Simulation summary

HfTiVN<sub>3</sub> (I4mm) / DFT (PBEsol) / density of states within about 0.2 eV of the Fermi level: 0.512 states/eV per atom
BaTaAsO2 (P4/mmm) / DFT-LDA / density of states within about 0.2 eV of the Fermi level: 0.216 states/eV per atom
AgInV<sub>2</sub>O<sub>6</sub> (P4/mmm) / DFT (PBE) / density of states within about 0.2 eV of the Fermi level: 0.363 states/eV per atom / spin polarisation near the Fermi level: 0.30 %
B2 ZrRu, ε<sub>biax</sub> = -1.2% in the (001) plane / DFT-LDA / density of states within about 0.2 eV of the Fermi level: 0.321 states/eV per atom / mean Fermi velocity: 7.110 10⁵ m/s / energy relative to the unstrained cell: 5.911 meV/atom / mean in-plane stress, positive in tension: -4.894 GPa
SrCaHfIrO6 (I-4) / DFT (PBEsol) / density of states within about 0.2 eV of the Fermi level: 0.441 states/eV per atom / spin polarisation near the Fermi level: -47.86 % / largest spin moment on one atom: 0.528 μB
CdGa<sub>2</sub>Pb<sub>2</sub> (Cmmm) / r²SCAN+rVV10 / density of states within about 0.2 eV of the Fermi level: 0.454 states/eV per atom
La<sub>2</sub>BiScO<sub>6</sub> (P4/mmm) / MS2 / density of states within about 0.2 eV of the Fermi level: 0.364 states/eV per atom
RbKRhF6 (F-43m), +0.75% uniaxial strain along [001] / DFT (PBEsol) / density of states within about 0.2 eV of the Fermi level: 0.801 states/eV per atom / spin polarisation near the Fermi level: -99.39 % / largest spin moment on one atom: 0.685 μB
RuRhCo<sub>2</sub> (Cm), ε<sub>biax</sub> = -2% in the (010) plane / DFT (PBE) / density of states within about 0.2 eV of the Fermi level: 1.271 states/eV per atom / mean Fermi velocity: 2.741 10⁵ m/s / spin polarisation near the Fermi level: 1.12 % / largest spin moment on one atom: 1.363 μB / energy relative to the unstrained cell: 13.16 meV/atom / mean in-plane stress, positive in tension: -8.479 GPa
Ga<sub>2</sub>InPSb<sub>2</sub> (P3m1) / DFT (PBEsol) / density of states within about 0.2 eV of the Fermi level: 0.105 states/eV per atom
MgCdCu<sub>2</sub>O<sub>4</sub> (P4mm) / rev-vdW-DF2 / density of states within about 0.2 eV of the Fermi level: 0.287 states/eV per atom
Ba2TiVS6 (P-3m1) / DFT (r2SCAN) (remark: doubtful) / density of states within about 0.2 eV of the Fermi level: 0.219 states/eV per atom
GaAlSb<sub>2</sub> (Cm), ε<sub>biax</sub> = +2% in the (001) plane / DFT (PBE) / density of states within about 0.2 eV of the Fermi level: 0.405 states/eV per atom / energy relative to the unstrained cell: 4.865 meV/atom / mean in-plane stress, positive in tension: 1.502 GPa
Mg2Ag3In3 (P-6m2) / DFT-LDA / density of states within about 0.2 eV of the Fermi level: 0.275 states/eV per atom
GeNbCSn (P3m1) / DFT-LDA / density of states within about 0.2 eV of the Fermi level: 0.672 states/eV per atom / mean Fermi velocity: 3.702 10⁵ m/s
perovskite MgCNi<sub>3</sub>, at 12 gigapascals / LDA (VWN) / density of states within about 0.2 eV of the Fermi level: 0.842 states/eV per atom
Ta<sub>3</sub>NbWMo<sub>3</sub> (Cmm2), ε<sub>biax</sub> = +1% in the (001) plane / r²SCAN+rVV10 / density of states within about 0.2 eV of the Fermi level: 0.705 states/eV per atom
RbSr3AsSe2 (P4/mmm), -3% biaxial strain in the (001) plane, other dimensions held / r²SCAN+rVV10 / density of states within about 0.2 eV of the Fermi level: 0.202 states/eV per atom
TaCoAl<sub>2</sub> (P4/mmm) / DFT (PBEsol) / density of states within about 0.2 eV of the Fermi level: 0.692 states/eV per atom / mean Fermi velocity: 3.653 10⁵ m/s
Ga3AlN2P2 (P3m1), -1% biaxial strain in the (11-20) plane / DFT (PBEsol) / density of states within about 0.2 eV of the Fermi level: 0.081 states/eV per atom / energy relative to the unstrained cell: 2.142 meV/atom / mean in-plane stress, positive in tension: -2.220 GPa
A15-type V<sub>3</sub>Ge / DFT (r2SCAN) / density of states within about 0.2 eV of the Fermi level: 1.409 states/eV per atom
CsRb (P4/mmm) / DFT (PBE) / density of states within about 0.2 eV of the Fermi level: 0.985 states/eV per atom / mean Fermi velocity: 4.555 10⁵ m/s
HfIrSi<sub>2</sub> (Pmma) / rSCAN / density of states within about 0.2 eV of the Fermi level: 0.505 states/eV per atom
WTiGe<sub>2</sub>Si<sub>2</sub> (P4mm) / DFT-LDA / density of states within about 0.2 eV of the Fermi level: 0.344 states/eV per atom